Calculated properties

- tetragonal Sn3AlAu2Ag10 in #99, pair in the middle configuration: r2SCAN meta-GGA minimum distance between the two gold atoms 4.200 Å
- triclinic As14Au2Te19 in #1, short dopant–dopant distance: r2SCAN+rVV10 minimum distance between the two gold atoms 3.040 Å